First-principles data

formula, symmetry, case, functional, remark, result
a-InGaZnO4, -, "O atom (neighbours Ga at 1.90 Å (which has 5 O), Zn at 2.01 Å (5 O), In at 2.12 Å (6 O), Zn at 2.44 Å (4 O), In at 2.64 Å (6 O); 2.62 Å from the defect) at interstitial H (charge -1; as H on metal; nearest metals Zn at 1.6 Å, In at 2.1 Å, Zn at 2.8 Å, In at 3.0 Å and Ga at 3.3 Å)", HSE06 ΔSCF on r2SCAN geometries, "not checked against measurements; a learned potential made the glass; usually not the lowest form at this charge; without the cell's charged background, about 0.2 eV higher per unit of positive charge", O 1s BE shift vs. mean O BE of the defect-free film -0.55 eV
a-InGaZnO (In:Ga:Zn = 1:1:2), -, "O atom (of a hydroxyl; neighbours Ga at 1.90 Å (which has 4 O), Zn at 2.07 Å (5 O); H at 0.978 Å; 0.98 Å from the defect) at interstitial H (charge +1; as a hydroxyl; nearest metals Ga at 2.4 Å, Zn at 2.6 Å, Zn at 2.8 Å, Ga at 2.8 Å and In at 3.0 Å)", HSE06 ΔSCF on r2SCAN geometries, "a learned potential made the glass; without the cell's charged background, about 0.2 eV higher per unit of positive charge", O 1s BE shift vs. mean O BE of the defect-free film 2.02 eV
MgO, Fm-3m, "vacancy of O next to a vacancy of O, charge 0, atom: O with 6 Mg at 2.10 to 2.11 Å, 3.0 Å from the defect", r2SCAN ΔSCF, such values missed their lab check, O 1s core-level shift relative to the perfect crystal -0.11 eV; initial-state term of ΔE_B(O 1s) (defective minus perfect crystal) 0.04 eV; final-state contribution to the O 1s core-level shift relative to the perfect crystal -0.15 eV
monoclinic ZrO2, -, "Si substitutional on Zr, charge 0, atom: O with 3 Zr at 2.09 to 2.15 Å, 3.0 Å from the defect", HSE06 ΔSCF on r2SCAN geometries, such values missed their lab check, O 1s binding energy shift with respect to the corresponding site in the pristine bulk -0.78 eV; ΔE_B(O 1s) relative to the perfect-crystal O site average -0.53 eV